Calculations on Sr8Rh3TaO16 (I-4) with r2SCAN yield a states at the Fermi level per eV per atom of its element (Sr 4d) of 0.026, a states at the Fermi level per eV per atom of its element (Rh 4d) of 1.25, a states at the Fermi level per eV per atom of its element (Ta 5d) of 0.019 and a states at the Fermi level per eV per atom of its element (O 2p) of 0.15.
With r2SCAN, we obtain for La2CoP (Amm2) (remark: metallic, and in good metals electrons carry most of the heat) a bulk over shear modulus of 1.87, a longitudinal sound speed of 3.91 km/s, a transverse sound speed of 2.18 km/s, a mean sound speed of 2.43 km/s, a Debye temperature of 250 K and a minimum lattice thermal conductivity of 0.55 W/(m K).